ordered Cd0.75Zn0.25O (Pmn2_1), substitutional manganese impurity at the zinc site (MnZn) by r2SCAN with HSE06 band edges (remark: further charges may be stable) -> (3+/2+) CTL above the VBM 0.62 eV, (3+/2+) CTL below the CBM 0.68 eV, (2+/+) CTL below the CBM 0.23 eV
Mo2SeS3 (P3m1), electrons by HSE06 with spin–orbit coupling -> maximum S²σ/τ at 300 K 9.3 ×10¹⁰ W/(m K² s), maximum S²σ/τ at 600 K 29 ×10¹⁰ W/(m K² s), maximum S²σ/τ at 900 K 50 ×10¹⁰ W/(m K² s)